Calculated properties

Calculations on LiNaK4B2P4 [No. 8] with r²SCAN+rVV10 yield an E_form of -0.54 eV atom⁻¹.

With r²SCAN+rVV10, we obtain for Tl2BaSe2O8 [No. 166] an E_form of -1.40 eV atom⁻¹.

With MACE-MPA-0 (machine-learned potential), we obtain for PtCoMg4Ba2 [No. 38] (Amm2 configuration, 44% heteroatomic pairs) an E_form of -0.23 eV atom⁻¹.

With r²SCAN, we obtain for Mg2SSe [No. 141] an E_form of -1.56 eV atom⁻¹.

With PBEsol+D3(BJ), we obtain for Na3BrI2 [No. 1] (P1 configuration, 50% heteroatomic pairs) (remark: doubtful: it includes the strain energy of another functional's geometry) an E_form of -1.61 eV atom⁻¹.

Calculations on Ag4Au [No. 71] with r²SCAN yield an E_form of -0.04 eV atom⁻¹.

Calculations on InCu6Ge [No. 123] with r²SCAN yield an E_form of 0.03 eV atom⁻¹.

Calculations on ZnGeTe2 [No. 123] with r²SCAN yield an E_form of -0.12 eV atom⁻¹.

With PBEsol, we obtain for Ni3PtRu2Mn2 [No. 12] an E_form of -0.02 eV atom⁻¹.

With SevenNet-0 (machine-learned potential), we obtain for TlSeO2F [No. 11] an E_form of -1.17 eV atom⁻¹.

Calculations on BiAu6Sc [No. 123] with AM05 (remark: doubtful: it includes the strain energy of another functional's geometry) yield an E_form of -0.23 eV atom⁻¹.

With PBEsol, we obtain for BaCa3S4 [Cmmm] (Imma order) an E_form of -2.14 eV atom⁻¹.

With PBEsol, we obtain for RuNb3C2N2 [P3m1] an E_form of -0.47 eV atom⁻¹.

With LDA, we obtain for Sn2ZnTi5 [No. 139] (remark: doubtful: it includes the strain energy of another functional's geometry) an E_form of -0.18 eV atom⁻¹.

Calculations on Sn2MgPb2S5 [No. 166] with TPSS (remark: doubtful: it includes the strain energy of another functional's geometry) yield an E_form of -0.69 eV atom⁻¹.

With SCAN, we obtain for Cs2GeCl2At2 [No. 139] an E_form of -1.47 eV atom⁻¹.

Calculations on RbAlPH [P63mc] with PET-OMAD-S (machine-learned potential) yield an E_form of -0.47 eV atom⁻¹.

With MS-B86bl, we obtain for Pt3Fe5 [No. 12] (remark: doubtful: it includes the strain energy of another functional's geometry) an E_form of -0.22 eV atom⁻¹.

Calculations on YCr2AlO6 [R3] with HSE06 yield an E_form of -2.82 eV atom⁻¹.

Calculations on H4GeNCl3 [No. 146] with rev-vdW-DF2 (remark: doubtful: it relaxed to a cell whose proportions differ from the given one's by over 8%) yield an E_form of -0.75 eV atom⁻¹.

Calculations on MnCu3Se2S2 [No. 35] with WC (remark: doubtful: it includes the strain energy of another functional's geometry) yield an E_form of -0.31 eV atom⁻¹.

Calculations on In2CuAgNi2 [No. 156] with PBEsol yield an E_form of 0.00 eV atom⁻¹.

With r²SCAN, we obtain for PbHf2KSe6 [No. 15] an E_form of -1.18 eV atom⁻¹.

Calculations on Ga4ScYLa2 [No. 123] with PBEsol yield an E_form of -0.60 eV atom⁻¹.

Calculations on NbTaPbO6 [No. 2] (P-1 configuration, 33% heteroatomic pairs) with HSE06 yield an E_form of -2.55 eV atom⁻¹.

Calculations on Hf6NO [No. 147] with r²SCAN yield an E_form of -1.25 eV atom⁻¹.

Calculations on GePbC2 [No. 156] with r²SCAN (remark: doubtful: it includes the strain energy of another functional's geometry) yield an E_form of 0.99 eV atom⁻¹.

With LDA, we obtain for C6H22Br4N2Sn [No. 2] (remark: doubtful: it includes the strain energy of another functional's geometry) an E_form of -0.47 eV atom⁻¹.

Calculations on full-Heusler GaCo2Zr with RPA@PBEsol (remark: doubtful: it includes the strain energy of another functional's geometry) yield an E_form of -0.41 eV atom⁻¹.

Calculations on In4Sn3PbTe4 [Pm] with r²SCAN+D3(BJ) yield an E_form of -0.25 eV atom⁻¹.

Calculations on In4SiO8 [No. 12] with r²SCAN yield an E_form of -1.92 eV atom⁻¹.

Calculations on AlGa4As2Sb3 [No. 44] with SCAN (remark: doubtful: it includes the strain energy of another functional's geometry) yield an E_form of -0.25 eV atom⁻¹.